Simulation summary

a near-interfacial Si DB (three back bonds to C) with added H in a stack of SiO2 on (1-100)-face 4H-SiC (d = 0.4 Å into 4H-SiC from interface 2) was studied in r2SCAN (remark: one site in one model; a nearby site is lower; a lower state of another sort isn't counted; a lower structure may be missing; the same calculation in HSE06 missed its lab check), where its energy required to remove the H atom to a free neutral atom at fixed defect charge 0 equals 3.80 eV. Within RPBE at r2SCAN's lattice, a H_i-V_O pair in monoclinic hafnia (charge +1, at a 3-fold site of O, C1 symmetry, local vibrational mode: the 2nd highest of 2) (remark: the H fills the vacancy) is found to have a vibrational frequency in the harmonic approximation of 1106 cm⁻¹. Within r2SCAN+rVV10, monoclinic (P21/c) HfO2 with La on 6.25% of the cation sites, Al on 6.25% of the cation sites and compensating vacancies on 3.12% of the O sites (stress-free, one quasi-random Hf28La2Al2O62 cell) (remark: not checked against measurements) is found to have a shortest cell edge in the pseudocubic setting of 5.094 Å, a median of the three pseudocubic lattice parameters of 5.180 Å and a longest pseudocubic lattice parameter of 5.272 Å. Within ωB97M-V//r2SCAN+rVV10, the ligand transfer F* + SiCl2(CH3)2 → Cl* + SiFCl(CH3)2, which hands Cl to a top Y atom (originally bonded to 8 F) on (010) YF3 surface (1.66 nm² supercell) (remark: not checked against measurements) is found to have a ΔE_ads before reaction (negative if bound) of -0.62 eV, a ΔE_rxn (separated reactants → separated products) of -0.37 eV, a final-state energy before desorption, relative to the separated reactants of -1.14 eV and a product desorption energy of 0.77 eV. Within r2SCAN with HSE06 band edges, the point defect Sb_Zn in ordered inverse spinel zinc orthostannate (P4122, no. 91) (substitutional on Wyckoff letter c (multiplicity 4), oxygen coordination number 4, mean neighbour distance 1.99 Å) (remark: an unsure finite-size correction; a charge may not be stable) is found to have a ZPL energy for hole capture by the +2 charge state of 1.66 eV, a reorganisation energy λ for hole capture by a centre of charge +2 of 0.96 eV, a mean phonon energy ħω for hole capture at q = +2 of 65 meV, a HR factor S, lower limit (h⁺ capture, charge state +2) of 14.7, a classical nonradiative hole-trapping barrier (defect charge +2 before capture) of 0.13 eV and a photoluminescence linewidth at 300 K for recombination of a valence-band hole with the defect in charge state +2 of 0.64 eV. Within B3LYP-D4/C-PCM with no outer waters, aqueous-phase [TiO(C3H2O4)(H2O)3] (distorted octahedral, singlet, ligand bound by 2 carboxyl O; ligand, in any protonation state: malonate) is found to have a Ti–O(carboxyl) bond length of 1.963 Å, a Ti–oxo bond length of 1.635 Å, a shortest Ti–O(water) distance of 2.127 Å and a max. titanium–water bond length r(Ti–Ow) of 2.538 Å. Within PBEsol, YRh2 (Fd-3m) (r2SCAN structure) is found to have a ρ₀λ product (constant mean free path approximation) of 16.6 ×10⁻¹⁶ Ω m². the gas-phase dissociative electron attachment e⁻ + BH(OtBu) → BH⁻ + OtBu was studied in B2GP-PLYP-D3(BJ)//ωB97X-D3(BJ) (remark: not checked against measurements), where its thermochemical threshold at 0 K equals 5.15 eV. Within ωB97M(2)//PBE0-D3(BJ), the gas-phase reaction Al(CH3CH(CH2)CH3)2(acac) → Al(CH3CH(CH2)CH3)2 + acac (acac: acetylacetonate) (remark: not checked against measurements) is found to have a ΔHr(T = 298 K) of 580.9 kJ mol⁻¹. Within r2SCAN + T-matrix and Boltzmann transport, the point defect Zr_C in 4H-silicon carbide (4H phase, Zr displaced from the quasi-cubic C site on relaxation, +2 charge state, without phonon-electron scattering, isotropic average) (remark: this method missed its lab check on dopants that give free carriers; the defect's scattering is probably a little low) is found to have a defect concentration nd that lowers κL by 10% at 300 K of 1.5e+18 cm^-3 and a defect concentration nd that lowers κL by 50% at 300 K of 2.1e+19 cm^-3. Within HSE06 on r2SCAN geometries, an O atom (bonded to 2 Ga and 2 Zn; 3.11 Å from the defect) at an O vacancy holding two H (charge +2; as one H on metal and a hydroxyl; the missing O was bonded to 2 In, 1 Ga and 1 Zn; nearest metals Ga at 2.0 Å, In at 2.2 Å, Zn at 2.5 Å, In at 2.5 Å and Zn at 3.2 Å) in InGaZnO4 (amorphous) (remark: such values missed their lab check; a learned potential made the glass) is found to have a ¹⁷O quadrupolar coupling constant C_Q of -2.41 MHz. Within TASK on r2SCAN geometries, Cd-doped InP (F-43m, 6.25% of In sites substituted, 1.2×10²¹ cm⁻³) (periodic dopant array, charge state q = 0, cell fixed to the undoped r2SCAN+rVV10 lattice, no SOC) (remark: not checked against measurements) is found to have a band velocity renormalization v/v_undoped at the Fermi surface (corrected for Brillouin-zone folding) of 0.98, a Bloch spectral weight of the unfolded band at the Fermi level EF of 84 %, a Cd character of the band at the Fermi surface of 5.1 % and a replaced-atom character of the undoped band at the Fermi surface of 1.6 %. Within r2SCAN, an O vacancy with added H near the interface of amorphous SiO2 on amorphous InGaZnO4 (2.2 Å into the amorphous InGaZnO4 from interface 2) (remark: one site in one model; the passivant doesn't stay bonded at the defect; this method missed its lab check) is found to have an O–H separation at charge state +3 of 0.985 Å, a harmonic O-H stretching-mode wavenumber (q = +3) of 3339 cm⁻¹, an anharmonic O–H stretch-mode frequency at charge state +3 of 3043 cm⁻¹, a harmonic O–²H stretching frequency, charge state +3 of 2431 cm⁻¹ and an anharmonic O–D stretching-mode wavenumber (q = +3) of 2275 cm⁻¹. a single aluminum adatom on the clean (100) surface of germanium with a p(2×2) buckled-dimer reconstruction (unreacted with the surface) was studied in HSE06+D3(BJ)//r2SCAN+rVV10 (remark: the same calculation in r2SCAN+rVV10 missed its lab check), where its energy required to remove the adatom from the surface to vacuum as a free atom equals 2.85 eV. the gas-phase dissociative ionization e⁻ + SiH2F(NsBu2) → SiH2F⁺ + NsBu2 + 2 e⁻ was studied in PBE0-D3(BJ)//ωB97X-D3(BJ) (remark: not checked against measurements), where its thermochemical threshold at 0 K equals 12.15 eV. CH3CC* + O* → CH2CC* + OH* on Mo(321) was studied in optB88-vdW//rev-vdW-DF2 (remark: the same calculation in rev-vdW-DF2 missed its lab check), where its barrier height from the separately adsorbed reactants equals 1.46 eV. The reaction AlMe3 → AlMe2* + Me* (AlMe3 = trimethylaluminium) at a full inhibitor layer of aniline (bound by aniline + OH* → C6H6N* + H2O; 4.5 per nm²) on amorphous Al2O3 surface bearing 7.2 OH groups per nm² (surface cell area 1.11 nm²) was studied in optB88-vdW//r2SCAN+rVV10 (remark: not checked against measurements; in the adsorbed product the ligand only bridges to the surface; one patch of a glass that a learned potential made; the slab has a lower form), where its ΔE_rxn (separated reactants → adsorbed products) equals 1.52 eV. Within r2SCAN, P substituting for Si at the (110) twin boundary in MnP-type NiSi (substituting on the most compressed Si site, one solute atom per 0.68 nm²) (remark: not checked against measurements) is found to have a ΔE_seg from a substitutional site in bulk NiSi (negative = attractive) of 0.33 eV. an isolated pair of neutral Tc and Sb atoms (lowest electronic state found, head-on collision, by centre-of-mass energy) was studied in scalar-relativistic LDA (remark: not checked against measurements), where its distance of closest approach at 1 eV equals 1.880 Å, its distance of closest approach at 3 eV equals 1.821 Å, its distance of closest approach at 10 eV equals 1.683 Å, its distance of closest approach at 30 eV equals 1.484 Å, its distance of closest approach at 100 eV equals 1.210 Å and its distance of closest approach at 300 eV equals 0.953 Å. Within PBEsol (partly with r2SCAN force constants) + T-matrix, interstitial Zn in zinc-blende GeSi (F-43m) (ordered model, neutral) (remark: not checked against measurements; from a small supercell, whose images affect the defect strongly; the real, disordered material conducts heat much less well) is found to have a ν_res for phonon scattering of 2.0 THz. Within transition-state theory on CCSD(T)//PBE0-D3(BJ) with Lindemann falloff, the gas-phase reaction AlH2(dmap) → AlH(CH3N(CH2)CH2CH(CH3)O) + H2 (dmap: 1-dimethylamino-2-propoxide) (remark: the same calculation in ωB97M-V missed its lab check on main-group rates) is found to have a log10 of the pressure-dependent rate constant in s⁻¹ at 300 °C and 100 Pa of N2 of -8.5. a single Cl atom inserted into amorphous TaN (no ZPVE, mean of per-cell values) was studied in PBEsol on rescaled r2SCAN geometries (remark: not checked against measurements; a most stable site has a host atom moved to another place, and a lower one may have been missed; the glass itself settled at a site, which makes this unsure; a learned potential made the glass), where its solution energy E_sol at the lowest-energy site (per atom, referenced to Cl2 gas) equals -0.91 eV. dissociative electron capture by GeH(SiH3) in the gas phase giving GeH + SiH3⁻ was studied in B2GP-PLYP-D3(BJ)//ωB97X-D3(BJ) (remark: not checked against measurements), where its thermochemical threshold at 0 K equals 1.17 eV. Within ωB97X-D3(BJ), gaseous NiO(OH) (name: hydroxooxonickel) is found to have a shortest central atom–ligand distance d(Ni–O) of 1.663 Å, a longest center-to-ligand Ni–O distance of 1.747 Å and an angle subtended at Ni by two O atoms of 175 degrees. The reaction La-O + H2O → La-OH + H-O of one molecule with one La-O bond in amorphous La2Si2O7 (at one 2.51 Å bond picked as typical, with the attacked La bonded to 7 O, and the leaving O to 1 Si and 2 La at angles of 97° and 136° to the bond) was studied in r2SCAN+rVV10 (remark: this method missed its lab check on reaction energies; a learned potential made the glass; other bonds change too; the search is unsure in glasses with a metal), where its overall reaction energy from the free gas molecule and guest-free glass to the product (negative if downhill) equals 0.12 eV. V_O containing one H in amorphous In_10Ga_1Zn_1O_x (averaged over 5 sites, each with 3 In neighbours) was studied in HSE06 (remark: a learned potential made the glass; not checked against measurements), where its vacancy-filling energy per H relative to H2 gas, with charge 0 empty and +1 filled and the Fermi energy at the conduction-band minimum (negative if favorable) equals -0.47 eV. Within r2SCAN+rVV10, a full inhibitor layer of trichloro(propyl)silane (bound by Si(nPr)Cl3 → SiC3H7Cl2* + Cl*) on pristine (100) surface of TiN (A = 1.78 nm², θ = 1.7 molecules nm⁻²) (remark: its electronic state is in doubt) is found to have a work function Φ of 4.28 eV. Within rev-vdW-DF2//r2SCAN+rVV10, the etch step (*O)2SiF2 + COF2(g) → (*O)SiF3 + *OCOF (COF2 breaking the Si-O back bond) on (0001)-oriented α-quartz (SiO2) with 9.7 × 10¹⁴ geminal surface hydroxyls per cm² (cell area 1.44 nm²) (remark: r2SCAN+rVV10 missed its lab check on barriers) is found to have a ΔE‡ relative to the adsorbed reactants of 2.63 eV, a transition-state energy relative to the separated reactants of 2.28 eV, a reverse activation barrier of 1.48 eV and an overall activation energy (maximum energy increase from any state to any subsequent state) of 2.63 eV. Within RPBE//rev-vdW-DF2, the elementary step SiH3OC(CH3)(CHC(CH3)(O))(ads) → acac(ads) + SiH3(ads) on the Co(0001) surface (acac: acetylacetonate) (remark: the path may rise further; it probably has a faster way to split; only an estimate, as no saddle converged; further bonds break past the saddle; the top lies below the separated reactants or products) is found to have a transition-state energy referenced to the vapour-phase reactant of 0.14 eV. Within HSE06 ΔSCF on r2SCAN+rVV10 geometries, a Br atom (bonded to Hf; accepting 2 H bonds from N; one of 4 alike) of intact adsorbed HfBr4 on (0001) face of beta-Si3N4 bearing 6.0 NH2 and 6.0 NH species per square nanometre (adsorbate coverage of 0.67 per nm²) (remark: its lab check passed, but had no case like this) is found to have a Br 3d5/2 binding energy (referenced to the vacuum level of the adsorbate-free surface, calibrated to one measured line) of 73.09 eV. Within LDA, Al0.67Sc0.33N:Zn (rock salt, 18.8 cation% Zn, 6.25% of N sites vacant for charge compensation) (cell and ions relaxed to zero stress, single Al23Sc16Zn9N45 SQS cell) (remark: the same calculation in r2SCAN+rVV10 missed its lab check) is found to have a relative energy with respect to the wurtzite phase of -20.1 meV per formula unit. A Ga atom (neighbours O at 1.87, 1.88 and 1.92 Å; H at 1.59 Å; nearest metal Zn at 2.85 Å; 1.59 Å from the defect) at an O vacancy holding two H (charge +2; as one H on metal and a hydroxyl; the missing O was bonded to 1 Ga and 3 Zn; nearest metals Ga at 1.7 Å, Zn at 2.1 Å, Zn at 2.2 Å, Zn at 2.7 Å and Ga at 3.0 Å) in amorphous oxide with a metal composition of In:Ga:Zn = 1:3:2 was studied in r2SCAN (remark: not checked against measurements; a learned potential made the glass; includes a lasting rearrangement of the glass; without the cell's charged background, about 0.2 eV higher per unit of positive charge; with the core hole its sign may differ), where its initial-state chemical shift of the Ga 1s binding energy from its mean in the defect-free film equals 0.66 eV and its initial-state ΔBE(Ga 1s) vs. the same atom without the defect equals 0.45 eV.